Fe5Co2MnNi2 in P4/mmm, no. 123 by PET-OMat-S (machine-learned potential) => energy of formation 0.04 eV/atom
LuEu2Ni7C2 in P63/mmc, no. 194 by PBE+U => energy of formation -0.15 eV/atom
Ni2GeSi in P21/c by WC => energy of formation -0.44 eV/atom
BaLa2Fe2O7 in I4/mmm, no. 139 by PBE+U => energy of formation -2.91 eV/atom
Ba2CaWO6 in I4/m, no. 87 by PBEsol => energy of formation -2.87 eV/atom
ZrO2 in P42/nmc, no. 137 by LDA (remark: doubtful: it includes the strain energy of another functional's geometry) => energy of formation -3.85 eV/atom; vs experiment: ZrO2 (phase not stated): formation enthalpy = -1100.8 kJ/mol (298 K)
MgLuIn3Tl3 in P-4m2, no. 115 by PBE (remark: doubtful: it includes the strain energy of another functional's geometry) => energy of formation -0.05 eV/atom
MnZnTe2 in P-3m1, no. 164 by r2SCAN (remark: not the ground state; doubtful: it includes the strain energy of another functional's geometry) => energy of formation -0.33 eV/atom
MnCoPt6 in R-3m by PBEsol => energy of formation 0.05 eV/atom
ordered Sn0.5Ge0.4Si0.1 in R3m, no. 160 by AM05 => energy of formation 0.11 eV/atom
ZrTaSi2 in Amm2, no. 38 by PBE => energy of formation -0.38 eV/atom
In2B3N3P2 in Cm, no. 8 by PBE => energy of formation -0.04 eV/atom
CuGe2ZrO5 in P3m1, no. 156 by r²SCAN+rVV10 (remark: doubtful: it includes the strain energy of another functional's geometry) => energy of formation -1.66 eV/atom
BaAgAs in P63/mmc, no. 194 by MACE-MPA-0 (machine-learned potential) => energy of formation -0.80 eV/atom
NbMoS2Se2 in P-6m2, no. 187 by PET-OMat-S (machine-learned potential) (remark: doubtful: it includes the strain energy of another functional's geometry) => energy of formation -0.79 eV/atom
CuPt-type In0.5Ga0.5P by PBE => energy of formation -0.29 eV/atom
HfZr2TiO8 in Amm2, no. 38 by SevenNet-l3i5 (machine-learned potential) => energy of formation -3.22 eV/atom
HgCd5Se5Te in Cm by PET-MAD-S 1.6 (machine-learned potential) => energy of formation -0.64 eV/atom
Ni4AgCuSn2 in P4/mmm, no. 123 by PET-OMat-S (machine-learned potential) => energy of formation -0.09 eV/atom
NbFeSb half-Heusler by PET-OMat-S (machine-learned potential) => energy of formation -0.33 eV/atom
Mo6C5 in C2/m, no. 12 by PET-OMat-S (machine-learned potential) => energy of formation 0.00 eV/atom
HfZr3O8 in C222 by PBEsol (remark: doubtful: it includes the strain energy of another functional's geometry) => energy of formation -3.51 eV/atom
CsPbSnI5 in Fmmm, no. 69 by PET-MAD-S 1.6 (machine-learned potential) => energy of formation -1.08 eV/atom
Sn2SSe2Te in P3m1, no. 156 by LDA => energy of formation -0.16 eV/atom
Nb2CP in P63/mmc by LDA => energy of formation -0.92 eV/atom
Ta3Si5 in P4/mmm, no. 123 by r2SCAN => energy of formation 0.17 eV/atom
YGe2GaSe5 in P3m1, no. 156 by rVV10 => energy of formation -0.71 eV/atom
GaAlO3 in Cm, no. 8 by PBEsol => energy of formation -2.49 eV/atom
Sn5Si7 in P3m1, no. 156 by MACE-MPA-0 (machine-learned potential) => energy of formation 0.14 eV/atom
Li2InPTe in P4/mmm, no. 123 by PET-OMat-S (machine-learned potential) => energy of formation -0.49 eV/atom
Nb4CrCN4 in R3m, no. 160 by r²SCAN+rVV10 => energy of formation -1.03 eV/atom
zincblende MoN by r2SCAN => energy of formation -0.12 eV/atom; vs experiment: MoN (phase not stated): formation enthalpy = -17 kcal/mol